According to DFT-r2SCAN, ZrTa$_3$Nb$_4$ [P4/mmm] has an imaginary part of the interband dielectric function at 3 eV of 18 and an imaginary part of the interband dielectric function at 5 eV of 18.
At the DFT-r2SCAN level, Zr$_2$Rh$_2$Ag [P4/mbm] shows an imaginary part of the interband dielectric function at 0.5 eV of 101, an imaginary part of the interband dielectric function at 0.75 eV of 51, an imaginary part of the interband dielectric function at 1 eV of 33, an imaginary part of the interband dielectric function at 1.25 eV of 24, an imaginary part of the interband dielectric function at 1.5 eV of 20 and an imaginary part of the interband dielectric function at 2 eV of 17.
At the DFT-r2SCAN level, Ba$_2$IrPdIn$_4$ [Amm2] shows an imaginary part of the interband dielectric function at 0.5 eV of 55, an imaginary part of the interband dielectric function at 0.75 eV of 45, an imaginary part of the interband dielectric function at 1 eV of 27, an imaginary part of the interband dielectric function at 1.25 eV of 26, an imaginary part of the interband dielectric function at 1.5 eV of 20 and an imaginary part of the interband dielectric function at 2 eV of 14.
At the DFT-r2SCAN level, Pd$_5$PtZn$_6$ [Immm] shows an imaginary part of the interband dielectric function at 3 eV of 8.4 and an imaginary part of the interband dielectric function at 5 eV of 7.2.
At the DFT-r2SCAN level, SmAuAs2 [Cmce] shows an imaginary part of the interband dielectric function at 3 eV of 17 and an imaginary part of the interband dielectric function at 5 eV of 8.3.
According to DFT-r2SCAN, TiNbPt14 [P4/mmm] has an imaginary part of the interband dielectric function at 3 eV of 18 and an imaginary part of the interband dielectric function at 5 eV of 6.1.
At the DFT-r2SCAN level, TiPdCuAu [I$\bar{4}$m2] shows an imaginary part of the interband dielectric function at 3 eV of 21 and an imaginary part of the interband dielectric function at 5 eV of 6.1.
At the DFT-r2SCAN level, Y$_2$Pd$_4$CuSb$_3$ [P$\bar{4}$m2] shows an imaginary part of the interband dielectric function at 3 eV of 10 and an imaginary part of the interband dielectric function at 5 eV of 6.6.